Within r2SCAN+rVV10, KTcCl$_{5}$ (P$\bar{1}$, #2) is found to have a calculated least direct gap of 1.23 eV. Ca$_{5}$Si$_{3}$F (I4/mcm, #140) was studied in r²SCAN, where its states at the Fermi level equals 0.34 per eV per atom. ZrPoO (P4/nmm, #129) was studied in r²SCAN, where its r2SCAN gap without the coupling equals 0.49 eV. Y$_{3}$Fe$_{8}$Al (R3m, #160) was studied in r²SCAN, where its nearest neighbours (Fe–Fe) equals 2.47 Å, its nearest neighbours (Fe–Al) equals 2.88 Å and its nearest neighbours (Y–Fe) equals 2.91 Å. Li$_{3}$TbDy$_{2}$Se$_{6}$ (C2/m, #12) was studied in r²SCAN, where its volume equals 23 Å³/atom. Within r2SCAN+rVV10, KGaSnS$_{4}$ (P$\bar{1}$, #2) is found to have a calculated least direct gap of 2.56 eV and a calculated band gap with spin-orbit coupling of 2.56 eV. In the lab, KGaSnS4 (cubic, Pa-3) shows a band gap of 2.1 eV. RhPt$_{9}$Sn$_{2}$ (P4/mmm, #123) was studied in r²SCAN, where its electrons per atom (filled shells, Sn 5p) equals 2.5 and its band centre from the Fermi level (filled shells, Sn 5p) equals -5.36 eV. SrCo2In5 (Immm) was studied in r²SCAN, where its elastic constant (C11) equals 91.2 GPa, its elastic constant (C12) equals 39.1 GPa, its elastic constant (C13) equals 29.1 GPa, its elastic constant (C22) equals 105 GPa, its elastic constant (C23) equals 42.6 GPa and its elastic constant (C33) equals 95.7 GPa. Gd$_{2}$PtAl$_{6}$Si$_{4}$ (R$\bar{3}$m, #166) was studied in r²SCAN (remark: metallic, and in good metals electrons carry most of the heat), where its bulk over shear modulus equals 1.69, its longitudinal sound speed equals 5.63 km/s, its transverse sound speed equals 3.24 km/s, its mean sound speed equals 3.60 km/s, its Debye temperature equals 397 K and its minimum lattice thermal conductivity equals 0.93 W/(m K). Within HSE06, BaNb$_{2}$V$_{2}$O$_{11}$ (R$\bar{3}$m, #166) is found to have a calculated band gap of 3.6 eV. Within r2SCAN+rVV10, (H$_{3}$O)Ga(H$_{5}$O$_{2}$)F$_{5}$·2H$_{2}$O (Pc, #7) is found to have a mean Bader charge (Ga) of 2.22 e, a mean Bader charge (O) of -1.26 e, a mean Bader charge (H) of 0.66 e and a mean Bader charge (F) of -0.78 e. RbCdAuS$_{2}$ (P2/c, #13) was studied in r2SCAN+rVV10, where its electron density of states mass equals 0.65 m_e, its effective density of conduction states at 300 K equals 1.3e+19 per cm³, its distance to the next conduction band equals 0.13 eV, its hole mass equals 0.96 m_e, its hole density of states mass equals 1.0 m_e and its effective density of valence states at 300 K equals 2.6e+19 per cm³.